Calculated properties

* amorphous mixed oxide of indium, gallium and zinc in the atomic proportions 2:1:1, O atom (bonded to 2 Ga and 1 Zn; to 1 In, 2 Ga and 1 Zn without the defect; 2.69 Å from the defect) at an O vacancy (charge +2; the missing O was bonded to 2 Ga and 1 Zn; nearest metals Zn at 2.0 Å, Ga at 2.2 Å, Ga at 2.3 Å, Ga at 2.5 Å and Ga at 3.3 Å): DFT (r2SCAN) (remark: not checked against measurements; a learned potential made the glass; without the cell's charged background, about 0.2 eV higher per unit of positive charge; with the core hole its sign may differ) initial-state contribution to the O 1s binding energy shift from the average over O atoms in the defect-free film 1.00 eV, initial-state chemical shift of the O 1s XPS binding energy from the same atom's defect-free value 0.39 eV
* Nb(110) with 4.9×10¹⁴ cm⁻² Cl adsorbed on the terrace, etch step *NbOCl2 + *Cl → NbOCl3(g) (the Nb is an adatom, and takes Cl from the terrace), 1.23 nm^2 surface supercell: rev-vdW-DF2//r2SCAN+rVV10 (remark: not checked against measurements) barrier for the reverse step, starting from the adsorbed products 0.30 eV, overall activation energy with desorption included, taken as the largest climb from any state to a later one 4.48 eV
* low-density amorphous InGaZnO₄ (4.75 g/cm³), O atom (bonded to 2 Ga and 1 Zn; 2.89 Å from the defect) at an O vacancy holding one H (charge +1; as H on metal; the missing O was bonded to 2 In and 1 Ga; nearest metals Ga at 1.7 Å, In at 2.1 Å, Zn at 3.3 Å, In at 3.4 Å and In at 3.6 Å): LAK on r2SCAN geometries (remark: such values missed their lab check; a learned potential made the glass; includes a lasting rearrangement of the glass) ¹⁷O NMR quadrupolar coupling parameter C_Q 3.98 MHz
* 0.25 ML O(hcp)/Ru(0001) in the (2×2) phase, reaction MoOCl4 → MoOCl3* + Cl*, 1.01 nm² surface unit cell, gas-phase pressure of 10 Pa: transition-state theory on r2SCAN+rVV10 (remark: this method missed its lab check on sticking probabilities; an upper limit; no saddle was found) common logarithm of the net per-site reaction rate in s⁻¹ at 150 °C, competition from other reactions ignored 4.2, common logarithm of the net per-site reaction rate in s⁻¹ at 250 °C, competition from other reactions ignored 4.2, common logarithm of the net per-site reaction rate in s⁻¹ at 350 °C, competition from other reactions ignored 4.1, common logarithm of the net per-site reaction rate in s⁻¹ at 450 °C, competition from other reactions ignored 4.1
* a-Al₂O₃ with an OH site density of 7.2 sites/nm², reaction Mo(MeCp)(CO)2(NO) → Mo(MeCp)(CO)(NO)* + CO (Mo(MeCp)(CO)2(NO) = dicarbonyl(methylcyclopentadienyl)(nitrosyl)molybdenum) at a full inhibitor layer of acetylacetone (enol) (bound by Hacac + OH* → C5H7O2* + H2O; 3.6 per nm²), simulation cell cross-section 1.11 nm²: r2SCAN+rVV10 (remark: not checked against measurements; a surface atom is drawn up, over an unknown barrier; one patch of a glass that a learned potential made; the slab has a lower form) reaction energy to the adsorbed products, relative to the separated reactants 1.36 eV, energy of the separated products relative to the separated reactants 1.53 eV
* c-elemental silicon, Pt–F defect pair (Pt_{Si}–Fᵢ), charge 0, spin 1/2, about Cs symmetry, nucleus: Pt with 4 Si at 2.25 to 2.35 Å, part of the defect and with the most spin: PBEsol on HSE06 geometries (remark: transition-metal guests' couplings missed their lab check; not a gapped ground state in this method; sensitive to the k-mesh; much of the isotropic part may be the PAW potential's error; the orbital term is left out, and may be large) isotropic ¹⁹⁵Pt hyperfine coupling constant A_iso -117 MHz
* α-cristobalite SiO₂(101) with 4.9 single Si-OH groups per nm², reaction O-HfCl3* + H2 → O-HfHCl2* + HCl (co-reactant's ligand exchange; following O-H* + HfCl4 → O-HfCl3* + HCl; the grafted Hf is bonded to one O and one OH of the surface), periodic surface cell, 1.63 nm²: HSE06-D3(BJ)//r2SCAN+rVV10 (remark: r2SCAN+rVV10 missed its lab check on barriers) surface reaction barrier from the adsorbed reactant, E_act 1.66 eV, ΔE‡ measured from the infinitely separated reactants 1.56 eV, ΔE‡_rev (adsorbed products) 0.11 eV, overall reaction barrier, maximum energy rise from any state to a subsequent state, including product desorption 1.96 eV
* dissociation of adsorbed CC(O)CO into adsorbed CC(C)O and O on Mo(111): harmonic transition-state theory on optB88-vdW//rev-vdW-DF2 (remark: the same calculation in rev-vdW-DF2 missed its lab check on barriers) log10(kf/s⁻¹) at 200 °C 4.8, log10(kf/s⁻¹) at 300 °C 6.3, log10(kf/s⁻¹) at 400 °C 7.3, log10 of the backward rate constant in site⁻¹ s⁻¹ at 300 °C and unit coverages -1.8
* clean (110) surface of tungsten, reaction Hf(NMe2)4 → C8H23HfN4* + H* (by C-H scission; Hf(NMe2)4 = tetrakis(dimethylamido)hafnium) at a full inhibitor layer of acetic acid (bound by AcOH → C2H3O2* + ½ H2; 7.4 per nm²), less one molecule per cell,, 1.48 nm² surface unit cell, gas-phase pressure of 10 Pa: transition-state theory on optB88-vdW//r2SCAN+rVV10 (remark: not checked against measurements; a product has no bond to the surface, and might desorb; assumes that the H is carried off; with estimated vibrations) common logarithm of the net per-site reaction rate in s⁻¹ at 150 °C, competition from other reactions ignored -23.9, common logarithm of the net per-site reaction rate in s⁻¹ at 250 °C, competition from other reactions ignored -20.7, common logarithm of the net per-site reaction rate in s⁻¹ at 350 °C, competition from other reactions ignored -18.4
* gas-phase dissociative ionization e⁻ + TiF4(NCMe) → TiF4 + MeCN⁺ + 2 e⁻, NCMe: acetonitrile: ωB97M-V//ωB97X-D3(BJ) (remark: not checked against measurements) 0 K thermochemical threshold energy 12.38 eV
* gas-phase reaction SnEt2 → SnHEt + C2H4: ωB97M(2)//PBE0-D3(BJ) (remark: not checked against measurements; the saddle lies below the separated products) Δ‡H at 298 K (one step) 85.4 kJ mol⁻¹
* monoclinic hafnium(IV) oxide, Zr–vacancy defect pair (Zr_{Hf}–V_{O}), on O bonded to 3 Hf at 2.08 Å on average, magnetization 1 μB per cell at charge +1 and 0 μB per cell at charge 0, not the lowest-energy form at charge 0: hybrid DFT (HSE06) (remark: such values missed their lab check) emission FWHM at 0 K for electron capture in charge state +1 0.46 eV
* Ir (iridium) (Fm-3m), substrate-free layer, 2.22 nm thick, parallel to the (111) plane, 10 ML, T = 300 K, I ∥ [1-21]: PBEsol + non-self-consistent spin-orbit coupling on rescaled r2SCAN geometries (remark: not checked against measurements) ballistic conductance per width G/W at -0.2 eV relative to the Fermi level 46.9 G₀/nm, ballistic conductance per width G/W at -0.1 eV relative to the Fermi level 46.6 G₀/nm, ballistic conductance per width G/W at +0.1 eV relative to the Fermi level 45.6 G₀/nm, ballistic conductance per width G/W at +0.2 eV relative to the Fermi level 44.8 G₀/nm
* an isolated pair of neutral Rb and Ru atoms, lowest electronic state found, relative to the separate atoms: scalar-relativistic PBE0 (remark: not checked against measurements) energy relative to the separated atoms at R = 2.2 Å 0.471 eV, energy relative to the separated atoms at R = 2.4 Å -0.118 eV, energy relative to the separated atoms at R = 2.6 Å -0.525 eV
* amorphous HfO2 on amorphous InGa3Zn2O8, In atom (bonded to 6 O at 2.13 to 2.19 Å; 5.0 Å into the amorphous InGa3Zn2O8 from the interface) in a stack: r2SCAN ΔSCF on HSE06 geometries (remark: atoms' shifts narrowly missed their lab check; one small model of the interface) In 3d BE shift (reference: mean peak position inside the amorphous InGa₃Zn₂O₈ film) -0.02 eV
* aq. reaction producing SiH₃(NH₂) + SiH₃(OH) from H₂O + SiH₃(NHSiH₃), pure water as a continuum only, non-dissociated solutes at 1 mol/L: ωB97M-V/SMD//B3LYP-D4 (remark: checked against only a few measurements) free-energy change ΔG from reactants to products at 25 °C -29.9 kJ mol⁻¹, ΔrE (electronic) -19.2 kJ mol⁻¹